(101)-oriented alpha-cristobalite SiO₂ with 4.9 Q3 Si-OH surface sites per nm², band of the symmetric C-H stretch of CH3 bonded to N (4 modes per cell) at the reacting site after the step O-H* + HfCp(NMe2)3 → O-Hf(C5H5)(NMe2)2* + HNMe2, computational cell 1.6 nm² in area; r²SCAN+rVV10 (remark: such values missed their lab check in r2SCAN+rVV10; the product may have lower forms); lowest harmonic normal-mode frequency within the band: 2945 1/cm; highest harmonic normal-mode frequency within the band: 2952 1/cm
bare Si(001) slab with the (2×1) reconstruction, band of the antisymmetric deformation of SiH3 bonded to Si (mixed with the scissor of SiH2 bonded to C and Si; 2 modes per cell) at the reacting site after the step Si2H6(g) → Si2H5* + H* (at the two atoms of one dimer (bare Si and bare C)), computational cell 2.4 nm² in area; r²SCAN+rVV10 (remark: the product may have lower forms); lowest harmonic normal-mode frequency within the band: 919 1/cm; highest harmonic normal-mode frequency within the band: 927 1/cm
Ge(100)-(2×1)-H phase with all dimers doubly occupied as H–Ge–Ge–H, band of the umbrella of CH3 bonded to N (2 modes per cell) at the reacting site after the step Ge-H* + SiMe3(NMe2) → Ge-NMe2* + SiHMe3, computational cell 1.3 nm² in area; r²SCAN+rVV10 (remark: the product may have lower forms); lowest harmonic normal-mode frequency within the band: 1418 1/cm; highest harmonic normal-mode frequency within the band: 1445 1/cm
β-Si₃N₄(0001) functionalized with NH₂ at 6.0/nm² and NH at 6.0/nm², band of the symmetric N-H stretch of weakly hydrogen-bonded NH2 bonded to Si (4 modes per cell) at the reacting site before the step N-MoF5* + N2H4 → N-MoF4(NHNH2)* + HF (earlier: MoF6 binds at N-H and loses F as HF; one surface proton had also moved), computational cell 1.5 nm² in area; r²SCAN+rVV10 (remark: such values missed their lab check in r2SCAN+rVV10); lowest harmonic normal-mode frequency within the band: 3472 1/cm; highest harmonic normal-mode frequency within the band: 3538 1/cm; harmonic vibrational frequency for an electric field normal to the surface: 3496 1/cm; band position (harmonic, electric vector parallel to the surface): 3522 1/cm
hydroxylated α-Al₂O₃(0001) with a bridging OH density of 15.3 nm⁻², band of the rock of CH3 bonded to Si (mixed with the bend of OH bonded to two Al; the highest in wavenumber of 3 such; 3 modes per cell) at the reacting site after the step O-H* + SiMe3Cl → O-SiMe3* + HCl, computational cell 1.4 nm² in area; r²SCAN+rVV10 (remark: such values missed their lab check in r2SCAN+rVV10; the product may have lower forms); lowest harmonic normal-mode frequency within the band: 822 1/cm; highest harmonic normal-mode frequency within the band: 852 1/cm
bare AlN(10-10), band of the symmetric C-H stretch of CH3 bonded to N (2 modes per cell) at the reacting site after the step SiMe3(NMe2) → SiMe3* + NMe2*, computational cell 0.9 nm² in area; r²SCAN+rVV10 (remark: the product may have lower forms); lowest harmonic normal-mode frequency within the band: 2889 1/cm; highest harmonic normal-mode frequency within the band: 2915 1/cm; harmonic vibrational frequency for an electric field normal to the surface: 2912 1/cm; band position (harmonic, electric vector parallel to the surface): 2893 1/cm